Crystal & Space group & System & Theory & Result \\
\hline
PdRhSe$_3$ & R$\bar{3}$, No. 148 & Sc$_\text{Rh}$ center, sublattice concentration 1/6 & r2SCAN+SOC & density of electronic states g(E) within roughly 0.4 eV on either side of the Fermi level 0.531 states/eV per atom \\
CeIrAlH$_2$ & P6$_3$/mmc, No. 194 & - & PBEsol & density of electronic states g(E) within roughly 0.4 eV on either side of the Fermi level 1.455 states/eV per atom; spin polarisation in the vicinity of the Fermi level 33.72 %; largest local spin magnetic moment μ$_{spin}$ 0.398 μB \\
D019 Fe$_3$Ge & - & Ni$_\text{Fe}$ center, 8.33% Ni substitution & LDA & density of electronic states g(E) within roughly 0.4 eV on either side of the Fermi level 1.022 states/eV per atom; spin polarisation in the vicinity of the Fermi level -30.65 %; cell spin magnetic moment 22.82 μB; largest local spin magnetic moment μ$_{spin}$ 2.103 μB \\
TiPd$_2$ & I4/mmm, No. 139 & Au$_\text{Ti}$ center, 20% Au substitution & r²SCAN & density of electronic states g(E) within roughly 0.4 eV on either side of the Fermi level 0.605 states/eV per atom \\